DFT results

DFT (PBEsol) predicts that Li_Pb in Cd1 Pb1 Se4 Zn2 (I-4, #82) (1 out of 4) (remark: doubtful) has a total magnetic moment per cell of 0.109 μ_B and a highest spin magnetic moment among all atomic sites of 0.038 μ_B.

MACE-MPA-0 (machine-learned potential) predicts that NbNi2 (Cmcm) has an incompressibility of 168 GPa.